First-principles data

LAK predicts that AlMg2O8Sc3 (space group R-3m, no. 166) has a calculated band gap of 4.98 eV. HSE06 predicts that AlN (space group Fm-3m) (+1.5% uniaxial strain along [001], other dimensions held) has a mean distance to the nearest neighbour of 2.015 Å, a shortest distance from Al to its first shell of neighbours of 2.015 Å and a longest distance from Al to its first shell of neighbours of 2.046 Å.